Computed values

Within r2SCAN-D4//ωB97X-D3(BJ), dissociative electron attachment to gas-phase SeCl3 yielding Cl⁻ and SeCl2 (remark: not checked against measurements) is found to have a 0 K thermochemical limit for the reaction of -2.09 eV. Within r2SCAN-D4//ωB97X-D3(BJ), the gas-phase dissociative electron attachment e⁻ + AlMe(OAc) → Al(OAc) + CH3⁻ (remark: not checked against measurements) is found to have a 0 K thermochemical limit for the reaction of 2.15 eV. Within CCSD(T)//ωB97X-D3(BJ), H atom elimination from IrH2 upon gas-phase electron capture to leave the IrH⁻ anion (remark: not checked against measurements) is found to have a 0 K thermochemical limit for the reaction of 1.68 eV. dissociative electron attachment to gas-phase GeF4(NH3) yielding F⁻ and GeF3(NH3) was studied in r2SCAN-D4//ωB97X-D3(BJ) (remark: not checked against measurements), where its 0 K thermochemical limit for the reaction equals 1.97 eV.